First-principles data

r²SCAN predicts that a neutral vacant vanadium site (site 3 of 4) in ZrTa₃V₈ (P3m1, no. 156) (36-atom cell) has a largest shift of a host atom of 0.293 Å. HSE predicts that a neutral C vacancy in Nb4MoCN4 (P3m1) (40-atom cell) has a density of states within about 0.4 eV of the Fermi level of 0.174 states/eV per atom. HSE gives LaNiCu2 (R3m) (remark: doubtful: it includes the strain energy of another functional's geometry) a formation energy of -0.17 eV/atom. GGA-PBEsol gives B2 RhAl (Pm3̄m, no. 221) a Poisson's ratio (Hill average) of 0.284, a longitudinal speed of sound in a polycrystal of 6.586 km/s, a transverse speed of sound in a polycrystal of 3.617 km/s and an elastic Debye temperature of 508.9 K. r²SCAN predicts that the (010) face of Sc₂PtSn (P2₁/m, no. 11) (4.4 Å film) has an ionization energy of 3.85 eV. GGA-PBEsol gives Li₄BaSrO₄ (C2/m, no. 12) a mean electronic relative permittivity of 3.644 and a long-wavelength refractive index (mean over directions) of 1.909. rev-vdW-DF2 gives Hf₂MoZn₂ (Cmmm, no. 65) a density of states within about 0.2 eV of the Fermi level of 0.822 states/eV per atom. SG4 predicts that the (110) face of RhInBi (F4̄3m, no. 216) (11.4 Å film) has a work function of 4.17 eV. rMS-RPBEl gives ZrNiCuAl (P-3m1) a density of states within about 0.4 eV of the Fermi level of 0.525 states/eV per atom. r2SCAN+rVV10 predicts that a Cr atom occupying a Ni lattice site in gamma-Ni₂SiO₄ (1 in 16) has a calculated widest gap near the Fermi level of 2.326 eV and a calculated gap between filled and empty levels of 0.000 eV. r²SCAN predicts that a neutral W antisite on the Mo site (site 4 of 4) in W₅Mo₇ (P2/m, no. 10) (24-atom cell, Mo-rich) has a formation energy of 0.01 eV. N12 gives the (11-20) surface of Nb4ZnSnC2 (P-6m2) (7.9 Å film) (remark: doubtful: it includes the strain energy of another functional's geometry) a surface energy of 2.46 J/m2. MACE-MPA-0 (machine-learned potential) predicts that a Cd atom occupying an In lattice site (site 2 of 3) in In₂GaAlSb₄ (P4̄m2, no. 115) (1 in 8) has a substitution energy of 0.22 eV. GGA-PBEsol gives the (110) face of Y₆AsN₂S₂ (C2/m, no. 12) (10.6 Å film) a surface energy of 1.17 J/m2. HSE06+SOC predicts that AgAlTe2 (I-42d) has a calculated widest gap near the Fermi level of 1.940 eV and a calculated gap between filled and empty levels of 1.940 eV. Measurements on it find a band gap of 2.2 eV (chalcopyrite). BEEF-vdW gives the (110) face of Sc₄PtIn₃ (P4/mmm, no. 123) (4.6 Å film) (remark: doubtful: it includes the strain energy of another functional's geometry) a surface energy of 0.99 J/m2. r²SCAN predicts that Mo₃SiGe₅ (C2, no. 5) has a mean distance from Si to its 10 nearest neighbours of 2.694 Å and a mean distance from Ge to its 10 nearest neighbours of 2.709 Å. r2SCAN+D3(BJ) gives a neutral Mg antisite on the Pt site (next to 4 Mg and 5 Sc) in MgSc₃Pt₂ (Pmc2₁, no. 26) (24-atom cell, from the pure elements) a formation energy of 3.52 eV. r²SCAN gives MoRuCoSi₃ (R3m, no. 160) a lattice constant a of 3.889 Å and a lattice constant c of 39.78 Å. HSE predicts that a (001)-oriented film of Y₄Ga₂N (about 15 Å thick (on the ordered crystal's own axes), with In for the outermost Y) (remark: doubtful) has a density of states within about 0.2 eV of the Fermi level of 0.261 states/eV per atom. GGA-PBEsol gives the (112̄0) face of MgHg₃ZnTe₅ (R3m, no. 160) (4.5 Å film) a surface energy of 0.19 J/m2. r²SCAN predicts that Ba₃MgGe₂ (Ibam, no. 72) has a lattice constant a of 7.838 Å, a lattice constant b of 15.39 Å, a lattice constant c of 7.003 Å, a density of 4.572 g/cm³, a mean distance to the nearest neighbour of 3.107 Å and a shortest distance between two atoms of 2.910 Å. HSE12s gives the (101̄0) face of LaVN₂ (P3₁21, no. 152) (16.0 Å film) a density of states within about 0.2 eV of the Fermi level of 0.223 states/eV per atom, a spin polarisation near the Fermi level of 3.55 % and a largest spin moment on one atom of 1.322 μB. SOGGA gives the (100) surface of LaCo2P2 (P4/nmm) (8.0 Å film) a work function of 3.82 eV.